PtCo (space group P4/nmm); HSE06; computed band-gap energy: 0.0 eV; vs expt.: PtCo (P4/mmm): band gap = 0 eV (metallic, no gap)
NbTa2HfC4 (space group R3m), (11-20) facet, film thickness 6.3 Å; LDA; computed band-gap energy: 0.0 eV
InCuPt2 (space group I4/mmm); BLYP; computed band-gap energy: 0.0 eV
CdFrI3 (space group C2/m), (0 0 1) facet, film thickness 6.1 Å; PBEsol; computed band-gap energy: 3.2 eV
Ni2PdPtFe2 (space group P4/mmm), (1 1 0) facet, film thickness 7.4 Å; WC; computed band-gap energy: 0.0 eV
WTa3HfC5 (space group I4mm), (1 1 0) facet, film thickness 8.9 Å; HSE06; computed band-gap energy: 0.0 eV
In3Yb, (111) thin film, ~8 Å thick; HSE06; computed band-gap energy: 0.0 eV
Ag2Sr2Ge (space group C2/c); HSE06; computed band-gap energy: 0.0 eV
InGa2AsSb2 (space group Imm2), (010) surface, 12.9 Å film; TASK; computed band-gap energy: 1.2 eV
AlCuSTe (space group Cc); HSE03; computed band-gap energy: 2.3 eV
Cu5Ge (space group C2/m), (100) surface, 7.6 Å film; HSE12s; computed band-gap energy: 0.0 eV
Cu2AgAu (space group Pmmm); PBEsol; computed band-gap energy: 0.0 eV